{"formula": "monoclinic ZrO2", "sg": "P21/c", "case": "N on O's site, on the 4e site with 3 Zr + 1 O neighbours at a mean 2.21 Å", "xc": "HSE06 hybrid DFT", "remark": "a charge may not be stable; the host's gap may be too narrow; not checked against measurements", "(+4/+3) thermodynamic transition level above the valence band edge [eV]": 1.47, "(+4/+3) thermodynamic transition level below the conduction band edge [eV]": 3.80, "(+3/+2) thermodynamic transition level above the valence band edge [eV]": 1.62, "(+3/+2) thermodynamic transition level below the conduction band edge [eV]": 3.65, "(+2/+1) thermodynamic transition level above the valence band edge [eV]": 1.81, "(+2/+1) thermodynamic transition level below the conduction band edge [eV]": 3.46}
{"formula": "anatase (TiO2)", "case": "interstitial Mn (Mn_i)", "xc": "r2SCAN with HSE06 band edges", "remark": "a lower state may be missing; less sure for a partly filled d or f shell; an unsure finite-size correction; the carriers may be the host's own; a charge may not be stable; the host's gap is unsure", "(+6/+5) thermodynamic transition level above the valence band edge [eV]": 0.42, "(+6/+5) thermodynamic transition level below the conduction band edge [eV]": 3.21}
{"formula": "O_i defect in amorphous In-Zn oxide, cation ratio In:Zn = 1:2", "case": "at a site where it rests at charge 0 as a peroxide ion, with O bonded to Zn at 1.97 Å, In at 2.09 Å, and O bonded to Zn at 2.06 Å, Zn at 2.12 Å, Zn at 2.18 Å", "xc": "HSE06 hybrid DFT", "remark": "a learned potential made the glass; not checked against measurements, and a related check on crystals missed; one site in one model", "(0/−2) thermodynamic transition level above the valence band edge [eV]": 1.60}
{"formula": "HfO2", "sg": "Pca2_1", "case": "interstitial H (H_i), net spin 0 μB at charge +1 and 1 μB at charge 0", "xc": "r2SCAN meta-GGA", "remark": "one charge is never the lowest (negative U); this method missed its lab check", "(+1/0) thermodynamic transition level above the valence band edge [eV]": 4.60, "(+1/0) thermodynamic transition level below the conduction band edge [eV]": 0.34}
{"formula": "single Co atom adsorbed on a suspended 2H-MoSe2 monolayer", "xc": "r2SCAN+rVV10", "remark": "such values missed their lab check", "(+1/0) thermodynamic transition level above the valence band edge [eV]": 0.78, "(+1/0) thermodynamic transition level below the conduction band edge [eV]": 0.79, "absolute (+1/0) transition level (vacuum level = 0) [eV]": -4.80, "(0/−1) thermodynamic transition level above the valence band edge [eV]": 1.59, "(0/−1) thermodynamic transition level below the conduction band edge [eV]": -0.02, "absolute (0/-1) transition level (vacuum level = 0) [eV]": -3.99}
{"formula": "amorphous indium gallium oxide (1:5 In:Ga) with one O replaced by N", "case": "at an O site originally bonded to Ga at 1.80 Å, Ga at 1.85 Å, Ga at 1.95 Å", "xc": "HSE06 hybrid DFT", "remark": "a learned potential made the glass; not checked against measurements, and a related check on crystals missed; one site in one model", "(+1/−1) thermodynamic transition level above the valence band edge [eV]": 1.78}
{"formula": "C on S's site in free-standing monolayer 1T-HfS2", "xc": "r2SCAN+rVV10 + spin-orbit coupling", "remark": "the same atoms are lower as another defect; one charge is never the lowest in HSE06 (negative U); such values missed their lab check", "(0/−1) thermodynamic transition level above the valence band edge [eV]": 0.79, "(0/−1) thermodynamic transition level below the conduction band edge [eV]": 0.78, "absolute (0/-1) transition level (vacuum level = 0) [eV]": -5.85}
{"formula": "zinc blende GeSi", "case": "Br incorporated on the Ge sublattice (Br_Ge)", "xc": "G0W0@r2SCAN + r2SCAN relaxation energies", "remark": "a lower state may be missing; not converged with the cell's size; not checked against measurements", "(+1/0) thermodynamic transition level above the valence band edge [eV]": 0.79}
{"formula": "Pb2ZrTiO6", "sg": "R3m", "case": "vanadium incorporated on the Zr sublattice", "xc": "HSE06 hybrid DFT", "remark": "less sure for a partly filled d or f shell; a charge may not be stable; the host's gap is unsure; this method missed its lab check", "(−1/−2) thermodynamic transition level above the valence band edge [eV]": 2.99, "(−1/−2) thermodynamic transition level below the conduction band edge [eV]": 0.94}
{"formula": "aluminum interstitial in amorphous MgAl2O4", "case": "mean over cells' lowest sites", "xc": "PBEsol on r2SCAN geometries", "remark": "not checked against measurements; a learned potential made the glass; an electronic state is unsure; inside a band", "(+1/0) thermodynamic transition level above the valence band edge [eV]": 3.76}
{"formula": "copper interstitial in amorphous MgAl2O4", "case": "mean over cells' lowest sites", "xc": "PBEsol on r2SCAN geometries", "remark": "not checked against measurements; a learned potential made the glass", "(+2/+1) thermodynamic transition level above the valence band edge [eV]": 0.30, "(+1/−1) thermodynamic transition level above the valence band edge [eV]": 3.06}
{"formula": "Ru_i in a-SiN:H ([H] = 20 at.%)", "case": "mean over cells' lowest sites", "xc": "PBEsol on r2SCAN geometries", "remark": "not checked against measurements; the glass is a bond-switching model; charge or spin leaves the guest in some cells; an electronic state is unsure; the guest binds to a flaw of the glass in some cells; inside a band", "(+4/+3) thermodynamic transition level above the valence band edge [eV]": -1.08, "(+3/+2) thermodynamic transition level above the valence band edge [eV]": -0.58}
{"formula": "interstitial oxygen in low-density amorphous InGaZnO4 (4.75 g/cm³)", "case": "at a site where it rests at charge 0 as a peroxide ion, with O bonded to Zn at 1.95 Å, In at 2.15 Å, and O bonded to Zn at 2.12 Å, In at 2.29 Å, In at 2.31 Å", "xc": "HSE06 hybrid DFT", "remark": "a learned potential made the glass; not checked against measurements, and a related check on crystals missed; one site in one model", "(0/−2) thermodynamic transition level above the valence band edge [eV]": 1.63}
{"formula": "ferroelectric LiNbO3", "case": "interstitial P (P_i)", "xc": "HSE06 hybrid DFT", "remark": "a lower state may be missing; an unsure finite-size correction; the host's gap is unsure; this method missed its lab check", "(+5/+3) thermodynamic transition level above the valence band edge [eV]": 3.03, "(+5/+3) thermodynamic transition level below the conduction band edge [eV]": 2.20}
{"formula": "zircon-type HfSiO4", "case": "Ga incorporated on the Hf sublattice (Ga_Hf)", "xc": "G0W0@r2SCAN + r2SCAN relaxation energies", "remark": "a charge may not be stable; the host's gap may be too narrow; the carriers probably lie mostly on the host's atoms; not converged with the cell's size; not checked against measurements", "(−1/−2) thermodynamic transition level above the valence band edge [eV]": 6.88}
{"formula": "antimonselite (Sb2Se3)", "case": "C incorporated on the Sb sublattice (C_Sb), on the 4c site with 5 Se neighbours at a mean 2.84 Å", "xc": "r2SCAN+rVV10 with HSE06 band edges", "remark": "this method missed its lab check", "(+1/0) thermodynamic transition level above the valence band edge [eV]": 0.96, "(+1/0) thermodynamic transition level below the conduction band edge [eV]": 0.45, "(0/−1) thermodynamic transition level above the valence band edge [eV]": 1.27, "(0/−1) thermodynamic transition level below the conduction band edge [eV]": 0.14}
{"formula": "β-Si3N4", "sg": "P63/m", "case": "vacancy of Si, in its lowest form at each charge", "xc": "DD-r2SCAN", "remark": "not checked against measurements", "(0/−1) thermodynamic transition level above the valence band edge [eV]": 1.82, "pressure coefficient of the (0/-1) transition level relative to the valence band maximum [meV/GPa]": 1, "d[EC − ε(0/-1)]/dP [meV/GPa]": 13}
{"formula": "isolated Hf adatom on an unsupported hBN monolayer", "xc": "HSE06 hybrid DFT", "remark": "such values missed their lab check", "(+2/+1) thermodynamic transition level above the valence band edge [eV]": -1.08, "absolute (+2/+1) transition level (vacuum level = 0) [eV]": -7.65, "(+1/0) thermodynamic transition level above the valence band edge [eV]": 2.22, "absolute (+1/0) transition level (vacuum level = 0) [eV]": -4.34, "(0/−1) thermodynamic transition level above the valence band edge [eV]": 5.18, "absolute (0/-1) transition level (vacuum level = 0) [eV]": -1.39}
{"formula": "Al_Te point defect in suspended monolayer 2H-MoTe2", "xc": "rev-vdW-DF2", "remark": "such values missed their lab check", "(+1/0) thermodynamic transition level above the valence band edge [eV]": -0.19, "(+1/0) thermodynamic transition level below the conduction band edge [eV]": 1.30, "absolute (+1/0) transition level (vacuum level = 0) [eV]": -5.27, "(0/−1) thermodynamic transition level above the valence band edge [eV]": 0.50, "(0/−1) thermodynamic transition level below the conduction band edge [eV]": 0.61, "absolute (0/-1) transition level (vacuum level = 0) [eV]": -4.58}
{"formula": "hexagonal GaN", "case": "Tc at the Ga position, spin state with total moment 2 μB for defect charge +2 and 1 μB for defect charge +1", "xc": "DD-r2SCAN", "(+2/+1) thermodynamic transition level above the valence band edge [eV]": 1.80, "(+2/+1) thermodynamic transition level below the conduction band edge [eV]": 1.89}
{"formula": "vanadium on W's site in free-standing monolayer WSe2 (2H) under 2% biaxial tension", "xc": "dielectric-dependent range-separated hybrid r2SCAN", "remark": "such values missed their lab check", "(0/−1) thermodynamic transition level above the valence band edge [eV]": 0.96, "(0/−1) thermodynamic transition level below the conduction band edge [eV]": 1.33, "absolute (0/-1) transition level (vacuum level = 0) [eV]": -4.89}
{"formula": "bixbyite In2O3", "case": "Mo incorporated on the In sublattice (Mo_In), on the In site with 6 O neighbours at a mean 2.19 Å, net spin 0 μB at charge +3 and 1 μB at charge +2", "xc": "HSE06 hybrid DFT", "(+3/+2) thermodynamic transition level above the valence band edge [eV]": 1.61, "(+3/+2) thermodynamic transition level below the conduction band edge [eV]": 1.00}
{"formula": "tetragonal BaTiO3", "sg": "P4mm", "case": "B on O's site, on the 1b site with 2 Ti neighbours at a mean 2.05 Å", "xc": "G0W0@r2SCAN + r2SCAN relaxation energies", "remark": "the perfect host is probably unstable at 0 K; not converged with the cell's size; a charge may not be stable; the host's gap is unsure; not checked against measurements", "(−2/−3) thermodynamic transition level above the valence band edge [eV]": 3.25}
{"formula": "an extra Ba atom in hydrogenated amorphous silicon carbonitride (SiCN:H) with 39% H", "case": "mean over cells' lowest sites", "xc": "HSE06 on r2SCAN geometries", "remark": "not checked against measurements; the glass is a bond-switching model", "(+2/0) thermodynamic transition level above the valence band edge [eV]": 2.14}
{"formula": "quartz (SiO2)", "sg": "P3_221", "case": "Cd incorporated on the Si sublattice (Cd_Si), in its lowest form at each charge", "xc": "HSE06 hybrid DFT", "remark": "not checked against measurements", "(−1/−2) thermodynamic transition level above the valence band edge [eV]": 3.14, "pressure coefficient of the (-1/-2) transition level relative to the valence band maximum [meV/GPa]": -19, "d[EC − ε(-1/-2)]/dP [meV/GPa]": 124}
{"formula": "Mo on Si's site in free-standing monolayer MoSi2N4", "xc": "rev-vdW-DF2", "remark": "such values missed their lab check", "(+1/0) thermodynamic transition level above the valence band edge [eV]": 0.08, "(+1/0) thermodynamic transition level below the conduction band edge [eV]": 1.69, "absolute (+1/0) transition level (vacuum level = 0) [eV]": -5.50, "(0/−1) thermodynamic transition level above the valence band edge [eV]": 1.91, "(0/−1) thermodynamic transition level below the conduction band edge [eV]": -0.15, "absolute (0/-1) transition level (vacuum level = 0) [eV]": -3.67}
{"formula": "β-Ga2O3", "sg": "C2/m", "case": "Ag incorporated on the Ga sublattice (Ag_Ga), on the Ga site with 6 O neighbours at a mean 2.00 Å, net spin 1 μB at charge +1 and 2 μB at charge 0", "xc": "DD-r2SCAN", "(+1/0) thermodynamic transition level above the valence band edge [eV]": 1.46, "(+1/0) thermodynamic transition level below the conduction band edge [eV]": 4.08}
{"formula": "4H-SiC", "sg": "P63mc", "case": "Zr on C's site, on the 2a site with 4 Si neighbours at a mean 1.89 Å", "xc": "DD-RSH-CAM", "remark": "less sure for a partly filled d or f shell", "(+4/+3) thermodynamic transition level above the valence band edge [eV]": 0.34, "(+4/+3) thermodynamic transition level below the conduction band edge [eV]": 3.00, "(+3/+2) thermodynamic transition level above the valence band edge [eV]": 0.98, "(+3/+2) thermodynamic transition level below the conduction band edge [eV]": 2.36, "(+2/+1) thermodynamic transition level above the valence band edge [eV]": 1.75, "(+2/+1) thermodynamic transition level below the conduction band edge [eV]": 1.58}
{"formula": "an extra Cu atom in porous organosilicate glass (SiCOH) with two methyl groups to three Si", "case": "mean over cells' lowest sites", "xc": "r2SCAN meta-GGA", "remark": "not checked against measurements; the glass is a bond-switching model; inside a band", "(+2/+1) thermodynamic transition level above the valence band edge [eV]": -0.27}
{"formula": "normal spinel MgAl2O4", "case": "Cr incorporated on the Mg sublattice (Cr_Mg)", "xc": "DD-RSH-CAM", "remark": "less sure for a partly filled d or f shell; the host's gap may be too wide; this method missed its lab check", "(+2/+1) thermodynamic transition level above the valence band edge [eV]": 2.81, "(+2/+1) thermodynamic transition level below the conduction band edge [eV]": 6.43, "(+1/0) thermodynamic transition level above the valence band edge [eV]": 4.78, "(+1/0) thermodynamic transition level below the conduction band edge [eV]": 4.45, "(0/−1) thermodynamic transition level above the valence band edge [eV]": 7.97, "(0/−1) thermodynamic transition level below the conduction band edge [eV]": 1.27}
{"formula": "ZB InP", "case": "In vacancy (V_In), in its lowest form at each charge", "xc": "r2SCAN meta-GGA", "(−2/−3) thermodynamic transition level above the valence band edge [eV]": 0.70, "pressure coefficient of the (-2/-3) transition level relative to the valence band maximum [meV/GPa]": -16, "d[EC − ε(-2/-3)]/dP [meV/GPa]": 102}
{"formula": "rhombohedral AlF3", "case": "B incorporated on the Al sublattice (B_Al)", "xc": "DD-RSH-CAM", "remark": "the host's gap may be too wide", "(+2/+1) thermodynamic transition level above the valence band edge [eV]": 4.46, "(+2/+1) thermodynamic transition level below the conduction band edge [eV]": 11.06, "(+1/0) thermodynamic transition level above the valence band edge [eV]": 5.19, "(+1/0) thermodynamic transition level below the conduction band edge [eV]": 10.33, "(0/−1) thermodynamic transition level above the valence band edge [eV]": 13.30, "(0/−1) thermodynamic transition level below the conduction band edge [eV]": 2.21}